Simulation summary

Crystal; Symmetry; Case; Functional; Remark; Result
Na₃Sr₂CaSb₂Bi; Amm2; (010) surface, 7.0-Å-thick slab; HSE06; -; VBM depth below vacuum 3.10 eV
Sr8TeSe3H8; C2/m; -; SCAN; doubtful: it includes the strain energy of another functional's geometry; E_mix (ref. Sr₂TeH₂ and Sr₂SeH₂, both I4/mmm) 6.974 meV per atom
Sn₄Pb₄Se₂Te₃S₃; Pm; -; PBEsol; -; "strong-absorption edge at α = 10 × 10⁴ cm⁻¹ 0.951 eV; reflectivity R(λ = 589 nm) 61.28 %; refractive index at 589 nm 4.769; k (589 nm) 3.999; refractive index at 193 nm 1.068; k (193 nm) 1.966"
Ga₂In₃PAs₄; Cm; neutral Ga on the As site (site 4 of 4), 30 atoms per supercell; HSE06; -; "calculated widest DOS gap near the Fermi level EF 0.521 eV; calculated HOMO-LUMO gap 0.000 eV"
VFe₄AlSi₂ (vanadium iron aluminum silicide); R3̄m; -; r2SCAN; -; volume 10.7 Å³ per atom
LaPd2GeSb; P4/nmm; -; r2SCAN; -; "unit-cell parameter a 4.500 Å; c 10.42 Å; calculated density 8.598 g/cc; nearest-neighbor distance averaged over all atoms 2.738 Å; minimum atomic pair distance r_min 2.519 Å"
Sc-Ir-In compound Sc₃Ir₂In₃; P6̄2m; (101̄0) surface, 6.4-Å-thick slab; r2SCAN; -; specific surface energy 1.62 J m⁻²
Fe-Co-Pt-Ni compound FeCoPtNi; I4̄m2; neutral Ni on the Pt site, pure-element reservoirs, 32-atom supercell; r2SCAN; -; energy of formation 0.64 eV
Ti-Nb compound TiNb₇; I4/mmm; Nb-site Zr (site 1 of 3), 1 out of 28; PBEsol; -; energy of substitution 0.36 eV
Rh2Cu2Zn3; R-3m; (0001) surface, 6.0 Å film; LDA; -; DOS within ~0.2 eV of EF 0.685 states/eV per atom
BaMgS₂ (barium magnesium sulfide); Pnma; (001) surface, 13.8-Å-thick slab; HSE06; doubtful: the cell's symmetry or starting geometry may have kept it from a lower structure; calculated min. direct gap 3.243 eV
Ca-Mg compound Ca₃Mg₄; I4/mmm; (001) surface, 14.7-Å-thick slab; vdW-DF-cx; doubtful; DOS within ~0.2 eV of EF 0.574 states/eV per atom
Ta-Nb compound Ta₃Nb₅; P4/mmm; (110) surface, 4.6-Å-thick slab; HSE06; -; DOS within ~0.2 eV of EF 0.778 states/eV per atom
rock-salt stannous selenide; -; Sn-site Tl, 1 out of 16; AM05; doubtful: it includes the strain energy of another functional's geometry; energy of substitution 0.11 eV
CoSc₂SiGe; C2/m; (010) surface, 3.9-Å-thick slab; r2SCAN; -; DOS within ~0.2 eV of EF 0.798 states/eV per atom
MnK₂Cl₄Br₂; I4/mmm; -; PBEsol+U+SOC; -; net magnetic moment μ 0.34 μB per atom
MoNi₂Si₂ (molybdenum nickel silicide); P4/mbm; -; r2SCAN; -; "unit-cell parameter a 6.733 Å; c 2.611 Å; calculated density 7.563 g/cc; nearest-neighbor distance averaged over all atoms 2.404 Å; minimum atomic pair distance r_min 2.364 Å"
LaPt₂Ge (lanthanum platinum germanide); Pnma; (100) surface, 3.8-Å-thick slab; r2SCAN; -; vacuum work function 3.59 eV
K₂BC₃N₃; Fdd2; (010) surface, 10.0-Å-thick slab; r2SCAN; -; calculated bandgap energy 2.65 eV
Sc4As2PSe; P4/mmm; -; PBEsol; -; "longitudinal wave velocity of the polycrystalline aggregate 6.175 km/s; transverse acoustic velocity vT in polycrystalline form 3.637 km/s; Debye temperature (elastic) 447.5 K"
AgBi₃Te₄ (silver bismuth telluride); I4/mmm; -; r2SCAN; -; volume 32.0 Å³ per atom
Mg3Y3Pt2Al; P31m; La substituting for Y, 1 in 9; PBEsol; -; DOS within ~0.4 eV of EF 0.675 states/eV per atom
Sr₃MoO₆ (strontium molybdenum oxide); R3̄; Sr-site La, 1 out of 12; DD-RSH-CAM; doubtful; calculated widest DOS gap near the Fermi level EF 3.231 eV
Mg-Ti-Rh-Zn compound MgTiRh₄Zn₂; P4/mmm; Zn-site Cd (site 1 of 2), 1 out of 8; r2SCAN; -; DOS within ~0.4 eV of EF 0.397 states/eV per atom